Compound & Space group & Case & Functional & Remark & Result \\
\hline
LiO4SiV & #63 & - & r²SCAN+U & the crystal is unstable & O2 release energy 7.36 eV per molecule \\
RbSn4O8 & I4/m & - & DFT-r2SCAN & the crystal is unstable & O2 release energy 3.85 eV per molecule \\
La5O12Sn2 & #12 & - & DFT-r2SCAN & the crystal is unstable & O2 release energy -3.98 eV per molecule \\
IrLa2LiO6 & #14 & - & DFT-r2SCAN & - & O2 release energy 3.58 eV per molecule; first-stage gravimetric O2 release capacity 7.0 % \\
ordered Mg0.5Hg0.5O & #166 & - & DFT-r2SCAN & - & O2 release energy 1.63 eV per molecule; first-stage gravimetric O2 release capacity 6.2 % \\
GaMnO5Sr2 & #46 & - & DFT-r2SCAN & the crystal is unstable & O2 release energy 7.21 eV per molecule \\
ordered PbZr0.4Ti0.6O3 & #25 & - & r²SCAN+U & the crystal is unstable & O2 release energy 4.62 eV per molecule \\
Ba3ZrIr2O9 & P63/mmc & - & DFT-r2SCAN & - & O2 release energy 3.71 eV per molecule; first-stage gravimetric O2 release capacity 4.3 % \\
O6PbSnTi2 & #38 & - & r²SCAN+U & the crystal is unstable & O2 release energy 5.40 eV per molecule \\
SRO & #62 & species: O2 & DFT-r2SCAN & - & O2 release energy 3.97 eV per molecule; first-stage gravimetric O2 release capacity 3.4 % \\
O6Ti2Zr & #1 & - & r²SCAN+U & the crystal is unstable & O2 release energy 7.07 eV per molecule \\
FeIrO4 & #109 & - & DFT-r2SCAN & the crystal is unstable & O2 release energy -0.30 eV per molecule \\
AsHgNaO4 & #63 & - & DFT-r2SCAN & - & O2 release energy 1.85 eV per molecule; first-stage gravimetric O2 release capacity 2.2 % \\
GdPd2O4 & I41/a & species: O2 & DFT-r2SCAN & - & O2 release energy 2.13 eV per molecule; first-stage gravimetric O2 release capacity 1.8 % \\
NpO4Rb2 & #139 & - & r²SCAN+U & - & O2 release energy 7.15 eV per molecule; first-stage gravimetric O2 release capacity 2.3 % \\
Cd2TeO5 & C2/c & - & DFT-r2SCAN & the crystal is unstable & O2 release energy 1.25 eV per molecule \\
Ag2O4SiZn & #7 & - & DFT-HSE06 & the crystal is unstable & O2 release energy 0.19 eV per molecule \\
CuNd2O6Sn & #11 & - & DFT-r2SCAN & the crystal is unstable & O2 release energy 1.99 eV per molecule \\
Ba3Ru2O9 & R-3m & - & DFT-r2SCAN & the crystal is unstable & O2 release energy 0.44 eV per molecule \\
Ag2MgO4Si & #7 & - & DFT-HSE06 & the crystal is unstable & O2 release energy 0.15 eV per molecule \\
AsHgLiO4 & #63 & - & DFT-r2SCAN & the crystal is unstable & O2 release energy 0.04 eV per molecule \\
Nb3O6Ti & #148 & - & r²SCAN+U & - & O2 release energy 9.01 eV per molecule; first-stage gravimetric O2 release capacity 5.7 % \\
Cr2O6U & #162 & - & r²SCAN+U & - & O2 release energy 1.52 eV per molecule; first-stage gravimetric O2 release capacity 1.8 % \\
B2NiO6Zr & #148 & - & r²SCAN+U & the crystal is unstable & O2 release energy 4.75 eV per molecule \\
6H-perovskite Ba3Ir2NiO9 & - & - & DFT-r2SCAN & the crystal is unstable & O2 release energy 1.55 eV per molecule \\